DFT results

crystal & symmetry & system & method & volume [Å³ per atom] \\
\hline
WRb$_{4}$O$_{5}$ & I4 & - & HSE & 20.7 \\
SnNb$_{2}$Ca$_{2}$Ge & Cmcm & [010] axis strained uniaxially by +0.5% & r²SCAN & 23.6 \\